First-principles data

* Ga2Se2Te [R-3m], +1% biaxial strain in the (0001) plane, other dimensions held: HSE calculated band gap 0.00 eV